- S3Te2Zn5 in R3m, uniaxial strain ε = -2% along [11-20]: PET-MAD-S 1.6 (machine-learned potential) energy relative to the unstrained cell 2.528 meV/atom, uniaxial stress, positive in tension -1.694 GPa
- NbW3S2Se6 in Cm, +0.8% biaxial strain in the (001) plane: PBE+D3(BJ) energy relative to the unstrained cell 0.985 meV/atom, mean in-plane stress, positive in tension 1.023 GPa
- N4OSTi4 in Cm, +3% shear, axes [100] and [010]: DFT (PBE) energy relative to the unstrained cell 0.988 meV/atom, shear stress 0.618 GPa
- Pb2SSe in P2/m, (010) plane strained biaxially by -1%: DFT (PBEsol) energy relative to the unstrained cell 1.821 meV/atom, mean in-plane stress, positive in tension -1.092 GPa
- Ir5Ru in C2/m, uniaxial strain ε = -3.6% along [001]: MACE-MPA-0 (machine-learned potential) energy relative to the unstrained cell 39.69 meV/atom, uniaxial stress, positive in tension -25.08 GPa
- PbSi3C4 in P3m1, +0.75% uniaxial strain along [11-20]: AM05 energy relative to the unstrained cell 0.735 meV/atom, uniaxial stress, positive in tension 2.527 GPa
- BCSi4Ti12 in P-62m, (0001) plane strained biaxially by +0.8%: SevenNet-l3i5 (machine-learned potential) energy relative to the unstrained cell 1.400 meV/atom, mean in-plane stress, positive in tension 1.902 GPa
- S4SnTi, nanosheet, uniaxial strain of +1.5% parallel to the shortest primitive vector: DFT (PBE) energy relative to the unstrained cell 1.333 meV/atom, uniaxial stress, positive in tension 0.941 N/m
- BaHfZn2 in P4/mmm, -2% uniaxial strain along [110]: SevenNet-l3i5 (machine-learned potential) (remark: doubtful: it relaxed to a cell whose proportions differ from the given one's by over 8%) energy relative to the unstrained cell 2.607 meV/atom, uniaxial stress, positive in tension -1.697 GPa
- polar orthorhombic HfO2 in Pca21, uniaxial strain ∥ [010]: -2.4%, transverse dimensions constant: PET-MAD-S 1.6 (machine-learned potential) energy relative to the unstrained cell 8.694 meV/atom, uniaxial stress, positive in tension -10.34 GPa
- rhombohedral BiFeO3 in R3c, (0001) plane strained biaxially by +2%: MACE-MPA-0 (machine-learned potential) energy relative to the unstrained cell 9.058 meV/atom, mean in-plane stress, positive in tension 5.423 GPa
- CoNi4Si10 in I4/m, +3% shear, axes [001] and [100]: PET-OMat-S (machine-learned potential) energy relative to the unstrained cell 2.278 meV/atom, shear stress 1.820 GPa
- Nb2O8TaV in P2/m, uniaxial strain ∥ [100]: +2%, transverse dimensions constant: MACE-MPA-0 (machine-learned potential) energy relative to the unstrained cell 2.945 meV/atom, uniaxial stress, positive in tension 3.827 GPa
- orthorhombic perovskite BaO3Ti, biaxially strained by +1.5% in the (010) plane, cell otherwise fixed: rigid-ion Morse (force field) (remark: doubtful) energy relative to the unstrained cell 6.857 meV/atom, mean in-plane stress, positive in tension 5.517 GPa
- GaInN2 in P-4m2, uniaxial strain ε = -2% along [100]: PBE+D3(BJ) energy relative to the unstrained cell 3.494 meV/atom, uniaxial stress, positive in tension -4.125 GPa
- GeRu2Si in Pmn21, (001) plane strained biaxially by -1%: MACE-MPA-0 (machine-learned potential) energy relative to the unstrained cell 2.986 meV/atom, mean in-plane stress, positive in tension -3.373 GPa
- Pb2Sn2I7Br, sheet, +1% biaxial strain in its plane: PET-OMat-S (machine-learned potential) energy relative to the unstrained cell 0.704 meV/atom, mean in-plane stress, positive in tension 0.181 N/m
- Al3Co2Ni2 in R-3m, (0001) plane strained biaxially by +2.4%: MEAM (force field) energy relative to the unstrained cell 6.409 meV/atom, mean in-plane stress, positive in tension 3.146 GPa
- stannite Cu2GeHgS4 in I-42m, (001) plane strained biaxially by -1%: r2SCAN meta-GGA energy relative to the unstrained cell 1.176 meV/atom, mean in-plane stress, positive in tension -0.861 GPa
- SnZnS2 in R3m, +1.2% biaxial strain in the (0001) plane: DFT-LDA energy relative to the unstrained cell 2.312 meV/atom, mean in-plane stress, positive in tension 1.374 GPa
- AlN4Sc3 in Pm, (010) plane strained biaxially by -3%: SevenNet-l3i5 (machine-learned potential) (remark: doubtful) energy relative to the unstrained cell 9.845 meV/atom, mean in-plane stress, positive in tension -4.453 GPa
- CoMnTe2 in Pmma, biaxially strained by -3% in the (001) plane, cell otherwise fixed: SevenNet-l3i5 (machine-learned potential) energy relative to the unstrained cell 36.54 meV/atom, mean in-plane stress, positive in tension -12.57 GPa
- S2SeSn4Te in C2/m, (100) plane strained biaxially by +0.5%: r2SCAN meta-GGA energy relative to the unstrained cell 0.286 meV/atom, mean in-plane stress, positive in tension 0.365 GPa
- Mo2S3Se in P3m1, -3% uniaxial strain along [1-100]: GFN1-xTB (tight binding) (remark: doubtful: it relaxed to a cell whose proportions differ from the given one's by over 8%) energy relative to the unstrained cell 7.306 meV/atom, uniaxial stress, positive in tension -4.343 GPa
- N3Sc2Y in P-3m1, uniaxial strain ε = +1% along [0001]: DFT (PBE) energy relative to the unstrained cell 1.273 meV/atom, uniaxial stress, positive in tension 3.425 GPa
- wurtzite InN, (0001) plane strained biaxially by -0.75%: LAK energy relative to the unstrained cell 1.512 meV/atom, mean in-plane stress, positive in tension -1.913 GPa
- MgSiO3 in R3c, -1.2% biaxial strain in the (0001) plane: rigid-ion Morse (force field) energy relative to the unstrained cell 4.428 meV/atom, mean in-plane stress, positive in tension -6.761 GPa
- matlockite (ClFPb) in P4/nmm, biaxially strained by -2.25% in the (001) plane, cell otherwise fixed: CHGNet 0.3.0 (machine-learned potential) energy relative to the unstrained cell 7.497 meV/atom, mean in-plane stress, positive in tension -2.790 GPa
- HfSi4Ti in Amm2, uniaxial strain ∥ [001]: -1.5%, transverse dimensions constant: DFT (PBE) energy relative to the unstrained cell 2.174 meV/atom, uniaxial stress, positive in tension -2.807 GPa
- FeCoNi in Imm2, -0.5% uniaxial strain along [010]: PET-OMat-S (machine-learned potential) energy relative to the unstrained cell 0.086 meV/atom, uniaxial stress, positive in tension -0.510 GPa
- HgMgSe2 in P3m1, uniaxial strain ε = -0.75% along [1-100]: SevenNet-l3i5 (machine-learned potential) energy relative to the unstrained cell 0.204 meV/atom, uniaxial stress, positive in tension -0.299 GPa
- δ-MoN in P63mc, uniaxial strain ∥ [0001]: -3%, transverse dimensions constant: DFT (PBEsol) energy relative to the unstrained cell 23.25 meV/atom, uniaxial stress, positive in tension -25.51 GPa